formula  space group  method  result
BaPdS₂(1 1 0) surface  Cmcm  r2SCAN meta-GGA  surface energy 0.40 J/m²
YTa₃O₉  P2₁  r2SCAN meta-GGA  theoretical least direct gap 4.12 eV